Calculations on CoH(tmeda)Cl adsorbed on Al/Co-terminated CoAl(110) (tmeda: tetramethylethylenediamine) with rev-vdW-DF2 (remark: the program warned about an electronic state; some starts fell apart, so it may be short-lived) yield a nearest-neighbour Co_ads–Al_surf distance of 2.42 angstrom, a shortest bond between an Co atom of the adsorbate and an Co atom of the surface of 2.44 angstrom, a nearest-neighbour Cl_ads–Co_surf distance of 2.33 angstrom, a nearest-neighbour Cl_ads–Al_surf distance of 2.71 angstrom, a nearest-neighbour H_ads–Co_surf distance of 1.58 angstrom and a maximum Co-N bond length within the adsorbate of 2.20 angstrom.